DFT results

When MnInO3 (space group P63cm) is calculated with r²SCAN+U, the ratio of bulk modulus to shear modulus is 2.69, the longitudinal sound velocity vL is 6.65 km s⁻¹, the speed of sound (transverse waves) is 3.32 km s⁻¹, the average elastic wave velocity vm is 3.72 km s⁻¹, the θD is 490 K and the κL,min is 1.4 W/mK.

When Na3MgHP2O8 (space group P-1) is calculated with r2SCAN meta-GGA, the ratio of bulk modulus to shear modulus is 1.72, the longitudinal sound velocity vL is 6.95 km s⁻¹, the speed of sound (transverse waves) is 3.98 km s⁻¹, the average elastic wave velocity vm is 4.42 km s⁻¹, the θD is 596 K and the κL,min is 1.7 W/mK.

We ran r2SCAN meta-GGA on CaMgSc2 (space group P4mm) (remark: metallic, and in good metals electrons carry most of the heat) and found that its ratio of bulk modulus to shear modulus is 1.87, its longitudinal sound velocity vL is 5.34 km s⁻¹, its speed of sound (transverse waves) is 2.98 km s⁻¹, its average elastic wave velocity vm is 3.32 km s⁻¹, its θD is 326 K and its κL,min is 0.68 W/mK.

When Sc3Hf3NbN8 (space group R-3m) is calculated with r2SCAN meta-GGA (remark: metallic, and in good metals electrons carry most of the heat), the ratio of bulk modulus to shear modulus is 1.34, the longitudinal sound velocity vL is 7.40 km s⁻¹, the speed of sound (transverse waves) is 4.53 km s⁻¹, the average elastic wave velocity vm is 5.00 km s⁻¹, the θD is 650 K and the κL,min is 1.7 W/mK.

When AgMg6Rh (space group I4/mmm) is calculated with r2SCAN meta-GGA (remark: metallic, and in good metals electrons carry most of the heat), the ratio of bulk modulus to shear modulus is 1.70, the longitudinal sound velocity vL is 5.10 km s⁻¹, the speed of sound (transverse waves) is 2.93 km s⁻¹, the average elastic wave velocity vm is 3.25 km s⁻¹, the θD is 362 K and the κL,min is 0.85 W/mK.

When CNb3Zn3 (space group Fd-3m) is calculated with r2SCAN meta-GGA (remark: metallic, and in good metals electrons carry most of the heat), the ratio of bulk modulus to shear modulus is 1.51, the longitudinal sound velocity vL is 6.39 km s⁻¹, the speed of sound (transverse waves) is 3.79 km s⁻¹, the average elastic wave velocity vm is 4.20 km s⁻¹, the θD is 514 K and the κL,min is 1.3 W/mK.

When CuLaSi (space group I4_1md) is calculated with r2SCAN meta-GGA (remark: metallic, and in good metals electrons carry most of the heat), the ratio of bulk modulus to shear modulus is 2.13, the longitudinal sound velocity vL is 4.84 km s⁻¹, the speed of sound (transverse waves) is 2.60 km s⁻¹, the average elastic wave velocity vm is 2.90 km s⁻¹, the θD is 311 K and the κL,min is 0.72 W/mK.

When FeNb2Si2 (space group Immm) is calculated with r2SCAN meta-GGA (remark: metallic, and in good metals electrons carry most of the heat), the ratio of bulk modulus to shear modulus is 1.78, the longitudinal sound velocity vL is 7.12 km s⁻¹, the speed of sound (transverse waves) is 4.04 km s⁻¹, the average elastic wave velocity vm is 4.49 km s⁻¹, the θD is 550 K and the κL,min is 1.4 W/mK.